DFT results

According to RPBE, a single Cr adatom at a close-packed step of W(110) (remark: the same calculation in r2SCAN+rVV10 missed its lab check on barriers; functionals disagree on its spin) has an energy barrier for adatom hops across the upper terrace of 0.450 eV, a diffusion barrier for hopping along the lower step edge of 0.398 eV, an E_hop for descent over the step (from the upper edge) of 0.783 eV and a Schwoebel barrier for hopping over the step edge (descent saddle less terrace saddle) of 0.551 eV.
According to RPBE, a lone Zr adatom at a square-microfaceted A step on Pt(111) (remark: the same calculation in r2SCAN+rVV10 missed its lab check on barriers; the adatom is metastable, as it's lower once it enters or rearranges the surface) has an energy barrier for adatom hops across the upper terrace of 0.134 eV, a diffusion barrier for hopping along the lower step edge of 0.700 eV, an E_hop for descent over the step (from the upper edge) of 0.905 eV, a Schwoebel barrier for hopping over the step edge (descent saddle less terrace saddle) of 0.812 eV, a step-descent barrier by exchange, from the upper step edge of 0.028 eV and an Ehrlich–Schwoebel barrier for exchange (step-descent saddle energy minus terrace saddle energy) of -0.065 eV.
According to PBEsol, a single Mg adatom at an A-type step on Mg(0001) (remark: the same calculation in r2SCAN+rVV10 missed its lab check on barriers) has an energy barrier for adatom hops across the upper terrace of 0.034 eV, a diffusion barrier for hopping along the lower step edge of 0.221 eV, an E_hop for descent over the step (from the upper edge) of 0.145 eV, a Schwoebel barrier for hopping over the step edge (descent saddle less terrace saddle) of 0.083 eV, a step-descent barrier by exchange, from the upper step edge of 0.000 eV and an Ehrlich–Schwoebel barrier for exchange (step-descent saddle energy minus terrace saddle energy) of -0.062 eV.
At the r²SCAN+rVV10 level, a lone Sb adatom at a square-microfaceted A step on Ag(111) (remark: this method missed its lab check on barriers) shows an energy barrier for adatom hops across the upper terrace of 0.082 eV, a diffusion barrier for hopping along the lower step edge of 0.398 eV, an E_hop for descent over the step (from the upper edge) of 0.671 eV, a Schwoebel barrier for hopping over the step edge (descent saddle less terrace saddle) of 0.494 eV, a step-descent barrier by exchange, from the upper step edge of 0.064 eV and an Ehrlich–Schwoebel barrier for exchange (step-descent saddle energy minus terrace saddle energy) of -0.112 eV.
At the RPBE level, a lone Ir adatom at a square-microfaceted A step on Al(111) (remark: the same calculation in r2SCAN+rVV10 missed its lab check on barriers; the adatom is metastable, as it's lower once it enters or rearranges the surface; it may sink or react before it hops) shows an energy barrier for adatom hops across the upper terrace of 0.216 eV and a diffusion barrier for hopping along the lower step edge of 0.816 eV.
At the r²SCAN+rVV10 level, a lone Sn adatom at a square-microfaceted A step on Cu(111) (remark: this method missed its lab check on barriers) shows an energy barrier for adatom hops across the upper terrace of 0.041 eV, a diffusion barrier for hopping along the lower step edge of 0.237 eV, an E_hop for descent over the step (from the upper edge) of 0.522 eV, a Schwoebel barrier for hopping over the step edge (descent saddle less terrace saddle) of 0.448 eV, a step-descent barrier by exchange, from the upper step edge of 0.224 eV and an Ehrlich–Schwoebel barrier for exchange (step-descent saddle energy minus terrace saddle energy) of 0.150 eV.
At the r²SCAN+rVV10 level, a single gold adatom at the B-type step edge, with its triangular microfacet, on zirconium (0001) (remark: this method missed its lab check on barriers; the slab's magnetism may be an artefact) shows an energy barrier for adatom hops across the upper terrace of 0.146 eV, a diffusion barrier for hopping along the lower step edge of 0.343 eV, an E_hop for descent over the step (from the upper edge) of 0.695 eV, a Schwoebel barrier for hopping over the step edge (descent saddle less terrace saddle) of 0.547 eV, a step-descent barrier by exchange, from the upper step edge of 0.436 eV and an Ehrlich–Schwoebel barrier for exchange (step-descent saddle energy minus terrace saddle energy) of 0.288 eV.
According to PBEsol, a single gold adatom at a close-packed step of Nb(110) (remark: the same calculation in r2SCAN+rVV10 missed its lab check on barriers) has an energy barrier for adatom hops across the upper terrace of 0.382 eV, a diffusion barrier for hopping along the lower step edge of 0.401 eV, an E_hop for descent over the step (from the upper edge) of 0.490 eV, a Schwoebel barrier for hopping over the step edge (descent saddle less terrace saddle) of 0.240 eV, a step-descent barrier by exchange, from the upper step edge of 0.813 eV and an Ehrlich–Schwoebel barrier for exchange (step-descent saddle energy minus terrace saddle energy) of 0.563 eV.
According to r²SCAN+rVV10, a single chromium adatom at the B-type step edge, with its triangular microfacet, on hafnium (0001) (remark: this method missed its lab check on barriers; the slab's magnetism may be an artefact) has an energy barrier for adatom hops across the upper terrace of 0.030 eV, a diffusion barrier for hopping along the lower step edge of 0.250 eV, an E_hop for descent over the step (from the upper edge) of 1.142 eV, a Schwoebel barrier for hopping over the step edge (descent saddle less terrace saddle) of 1.179 eV, a step-descent barrier by exchange, from the upper step edge of 0.712 eV and an Ehrlich–Schwoebel barrier for exchange (step-descent saddle energy minus terrace saddle energy) of 0.750 eV.
According to RPBE, a single palladium adatom at a close-packed step of Rh(100) (remark: the same calculation in r2SCAN+rVV10 missed its lab check on barriers) has an energy barrier for adatom hops across the upper terrace of 0.692 eV, a diffusion barrier for hopping along the lower step edge of 0.438 eV, an E_hop for descent over the step (from the upper edge) of 0.900 eV, a Schwoebel barrier for hopping over the step edge (descent saddle less terrace saddle) of 0.223 eV, a step-descent barrier by exchange, from the upper step edge of 1.263 eV and an Ehrlich–Schwoebel barrier for exchange (step-descent saddle energy minus terrace saddle energy) of 0.585 eV.
According to PBEsol, a single Pt adatom at a B step (with a triangular microfacet) of Zn(0001) (remark: the same calculation in r2SCAN+rVV10 missed its lab check on barriers) has an energy barrier for adatom hops across the upper terrace of 0.021 eV.
At the RPBE level, a single silver adatom at the B-type step edge, with its triangular microfacet, on osmium (0001) (remark: the same calculation in r2SCAN+rVV10 missed its lab check on barriers) shows an energy barrier for adatom hops across the upper terrace of 0.071 eV, a diffusion barrier for hopping along the lower step edge of 0.312 eV, an E_hop for descent over the step (from the upper edge) of 0.349 eV and a Schwoebel barrier for hopping over the step edge (descent saddle less terrace saddle) of 0.253 eV.
According to RPBE, a single Pd adatom at a B step (with a triangular microfacet) of Ru(0001) (remark: the same calculation in r2SCAN+rVV10 missed its lab check on barriers) has an energy barrier for adatom hops across the upper terrace of 0.174 eV, a diffusion barrier for hopping along the lower step edge of 0.438 eV, an E_hop for descent over the step (from the upper edge) of 0.470 eV, a Schwoebel barrier for hopping over the step edge (descent saddle less terrace saddle) of 0.309 eV, a step-descent barrier by exchange, from the upper step edge of 1.132 eV and an Ehrlich–Schwoebel barrier for exchange (step-descent saddle energy minus terrace saddle energy) of 0.971 eV.